DFT results

- Ca4P2Te in I-42d, (110) surface, ending in half a plane of Te over Ca, from the bulk band edges: r²SCAN+rVV10 electron affinity 2.2 eV
- Ag3BO3 in R-3c, Ag vacancy: r²SCAN with HSE06 band edges (remark: further charges may be stable) unpaired electrons (charge 0) 1, unpaired electrons (charge -1) 0.00
- Li4TaNb3O12 in R3, substitutional Tm on the Li site (Tm_Li), Wyckoff position 3a (0, 0, 0.5): r²SCAN with HSE06 band edges (remark: further charges may be stable) unpaired electrons outside 4f shells (charge +2) 0.00, unpaired electrons outside 4f shells (charge +1) 1
- La2ScAlO6 in P2_1/c, substitutional Mg on the Al site (Mg_Al): r²SCAN with HSE06 band edges zero phonon line (electron capture at charge 0) 5.42 eV, relaxation energy (electron capture at charge 0) 0.79 eV, mean phonon energy (electron capture at charge 0) 57 meV, lower bound on the Huang Rhys factor (electron capture at charge 0) 13.9, classical barrier to nonradiative capture (electron capture at charge 0) 6.84 eV, emission peak if radiative (electron capture at charge 0) 4.63 eV
- In2ZrI6 in R-3: r²SCAN+rVV10 nearest neighbours (Zr–I) 2.87 Å, nearest neighbours (In–I) 3.39 Å
- Ba2CaBi2 in Cmc2_1, native Ba interstitial (Ba_i): r²SCAN+rVV10 with HSE06 band edges (remark: further charges may be stable) transition level above valence band (+2/+1) 1.16 eV, transition level below conduction band (+2/+1) 0.21 eV
- Ti3SiC in Cmcm, (010) face, terminated by half a layer of Si, with 2 Ti beneath: r2SCAN meta-GGA outer atoms move out from slab middle (Si) -0.21 Å
- Ta3AlC2 MAX phase, Cu in dilute solid solution: r2SCAN meta-GGA (remark: it replaces Al; with a chemical potential of -0.37 eV for the replaced atom) heat of solution from its element 0.82 eV
- β-gallia, Ca–Si complex (Ca_Ga–Si_Ga): HSE06 hybrid DFT binding energy (positive if they attract) (Ca_Ga(0) + Si_Ga(+1) → Ca_Ga–Si_Ga(+1)) 0.35 eV, binding energy (positive if they attract) (Ca_Ga(-1) + Si_Ga(+1) → Ca_Ga–Si_Ga(0)) 0.62 eV
- Ca2MgCrN4 in Pmn21, (110) surface, ending in Mg over CaN: r2SCAN meta-GGA empty surface states below conduction bottom 0.27 eV, tensile surface stress averaged over directions 0.8 N/m
- CaGeO3 wollastonite in P-1, Cl on O's site, site 2i at 0.23 0.64 0.54: r²SCAN with HSE06 band edges transition level above valence band (+1/-1) 3.63 eV, transition level below conduction band (+1/-1) 1.79 eV
- Na2Ni(SeO4)2·2H2O in P-1, (001) face, O2H-terminated, with H beneath, from the bulk band edges: HSE06 hybrid DFT electron affinity 3.0 eV